DFT (PBEsol) predicts that SnAuLi₂ (#216) (at 6 GPa) has a density of states within about 0.2 eV of the Fermi level of 0.232 states/eV per atom, a mean Fermi velocity of 11.07 10⁵ m/s, a Drude plasma energy (mean over directions) of 7.046 eV and a resistivity times mean free path, ρλ (mean over directions) of 11.32 10⁻¹⁶ Ω m².